DFT results

crystal  system  theory  remark  result
V_N defect in the interface region of Al2O3 on GaN(0001)  6.1 Å into GaN from interface 2, N-polarity (000-1) face of GaN touching Al2O3, 4 bonds to Ga  HSE06  one site in one model  net spin moment (charge state -1) 0.00 μB; shortest distance across the vacancy, Ga-Ga (charge state -1) 2.64 Å
N at the coincidence interface of Cu(111) with N-terminated WC-type TaN(0001)  interfacial solute density of one atom per 0.66 nm², 4:3 surface cells in coincidence at 30°, TaN side strained by -0.6% and -0.6%  PBEsol  the same calculation in r2SCAN missed its lab check; an idealized interface, with no sites tried inside the TaN; the fracture surfaces are metastable  Rice-Wang change in the work of separation per solute atom (negative if embrittling) (solute on the TaN fracture surface) -0.71 eV
the gas-phase dissociation NH2Br → NHBr + H  -  CCSD(T)//ωB97X-D3(BJ)  not checked against measurements  bond dissociation energy at 0 K 3.95 eV
reduced-density amorphous InGaZnO4 (ρ = 5.53 g cm⁻³)  Ga atom (bonded to 4 O; 3.65 Å from the defect) at an O vacancy (charge 0; the missing O was bonded to 3 In and 1 Zn; nearest metals In at 1.7 Å, Zn at 2.0 Å, In at 2.5 Å, In at 2.9 Å and In at 2.9 Å)  r2SCAN  such values missed their lab check; a learned potential made the glass  quadrupole coupling C_Q of ⁷¹Ga 13.4 MHz; field-gradient asymmetry η 0.81
Ti(CH3)Cl3(ad) + H(ad) → TiCl3(ad) + CH4(ad) on TiSi2(021) (C49 phase, Si termination, a < c < b)  -  harmonic transition-state theory on RPBE//rev-vdW-DF2  the surface itself rearranges; DFT didn't follow the whole path  log10 of the backward rate constant in s⁻¹ (300 °C, per site at unit coverages) -4.0
antipolar Pbca phase of Hf0.5Zr0.5O2 with Dy substituted on 18.8% of the cation sites and 4.69% of the O sites vacant for charge compensation  zero stress, one Hf13Zr13Dy6O61 special quasirandom structure (SQS)  LDA  not checked against measurements; the antipolar phase is strongly distorted; a more distorted form of the stress-free antipolar phase is lower  shortest edge of the pseudocubic cell 5.055 Å; middle edge of the pseudocubic cell 5.097 Å; longest edge of the pseudocubic cell 5.171 Å
amorphous Al2O3  reaction Al-O + H2O → Al-OH + H-O of one molecule with one Al-O bond, at one 1.95 Å bond picked as typical, with the attacked Al bonded to 5 O, and the leaving O to 3 Al at angles of 98° and 121° to the bond  transition-state theory on r2SCAN+rVV10  not checked against measurements; a learned potential made the glass; other bonds change too; may be several orders of magnitude too high; the search is unsure in glasses with a metal; rough, as the saddle's unstable mode wasn't resolved; includes a lasting rearrangement of the glass; no tunnelling or back reaction  log10 of the rate per bond in s⁻¹ (in equilibrium with the gas at 1 bar, 25 °C) -32.0
diamond cubic Si  Mn_Si, charge 0, spin 3/2, about C3v symmetry, nucleus: Si with 3 Si at 2.33 to 2.34 Å and 1 Mn at 2.42 Å, 2.42 Å from the atom with the most spin  HSE06  may be spin-contaminated; the isotropic part lacks core polarization  isotropic ²⁹Si hyperfine coupling a 18.1 MHz; axial ²⁹Si hyperfine coupling b (A∥ = a + 2b) -0.73 MHz
amorphous In-Ga-Zn oxide (In:Ga:Zn = 2:3:1)  O atom (bonded to 2 In and 1 Ga; 1.66 Å from the defect) at interstitial H (charge -1; as a hydroxyl; nearest metals Zn at 2.4 Å, In at 2.5 Å, In at 2.5 Å, In at 2.6 Å and In at 2.9 Å)  r2SCAN  not checked against measurements; a learned potential made the glass; metals trap two of the electrons, and in HSE06 such forms are almost never as stable as charge +1; includes a lasting rearrangement of the glass; without the cell's charged background, about 0.2 eV higher per unit of positive charge; with the core hole its sign may differ  initial-state O 1s binding-energy shift (relative to its element's mean in the defect-free film) 0.15 eV; initial-state O 1s binding-energy shift (relative to the same atom without the defect) 0.12 eV
Mo(110)-(2×1) with 0.5 ML of O in threefold hollow sites  surface Mo atom (bonded to 2 O and 10 Mo, and to Zn of the adsorbate; 1.1 Å below the adsorbate-free surface's top heavy atom) beside intact adsorbed ZnEt2, adsorption density 0.89 nm⁻²  RPBE ΔSCF on r2SCAN+rVV10 geometries  its lab check passed, but had no case like this; at best metastable, as a reacted form is lower  core-level Mo 3d5/2 binding energy (from the Fermi level, calibrated to one measured line) 228.19 eV; core-level Mo 3d5/2 binding-energy shift (relative to the substrate's own line) 0.30 eV
surface reaction NH3(ads) + Cl(ads) → NH2(ads) + HCl(ads) on Rh(111) bearing 6.0 preadsorbed Cl per nm²  lateral cell area: 1.01 nm²  optB88-vdW//rev-vdW-DF2  not checked against measurements  reaction energy (each species adsorbed separately) 1.41 eV
Al(C2H5)2Br* → Al(C2H5)Br* + C2H5* on Al/Sc-terminated Al3Sc(111)  -  rev-vdW-DF2  -  Al-C distance in the transition state (breaking bond) 2.71 Å; magnitude of the transition state's imaginary frequency (rigid slab) 113 cm-1; net Bader charge on the adsorbate in the transition state -1.19 e; zero-point correction to the forward barrier 0.00 eV
F occupying the oxygen site in amorphous 1:3:6 In-Ga-Zn oxide  site: O, original neighbors: Ga 1.87 Å, Ga 1.92 Å, Zn 2.02 Å, In 2.42 Å  HISS  a learned potential made the glass; not checked against measurements; one site in one model; may include the glass's own relaxation; the ion has left its site, so it's more like an interstitial near a neutral vacancy  transition level below conduction band (+1/-1) -0.13 eV
initially unpassivated platinum (111) surface with hydrogen adsorbed to an areal density of 1.2 atoms/nm²  removal of one surface atom as PtH(g), A = 0.80 nm² per surface cell  rev-vdW-DF2//r2SCAN+rVV10  not checked against measurements; an upper bound; r2SCAN+rVV10's magnetism here may be an artefact  removal energy (at the easiest site found, with any ligands taken from the surface) 6.18 eV
a-Al2O3/a-In3GaZn2O8 interface with a nearby oxygen vacancy  2.1 Å into the amorphous Al2O3 from interface 2, total charge +2, reaction: H in the O vacancy + H on a nearby anion → the vacancy + H2  r2SCAN + transition-state theory with a kT/h prefactor  one path at one site in one model; the reactants have a lower arrangement; not checked against measurements  log10 of the zero-point-corrected forward rate per second (at 125 °C) 5.1; log10 of the zero-point-corrected forward rate per second (at 400 °C) 8.5
clean Cu(100)  Si atom (in SiH2; bonded to 2 H, and to 4 Cu of the surface) of reacted SiH4 (split into SiH2 (on Cu) and 2 × H (on Cu)), adsorption density 0.99 nm⁻²  RPBE ΔSCF on r2SCAN+rVV10 geometries  not checked against measurements; other products may be lower  core-level Si 2p3/2 binding-energy shift (relative to Si bonded to 4 H in gaseous SiH4, after adding the adsorbate-free surface's work function) -2.64 eV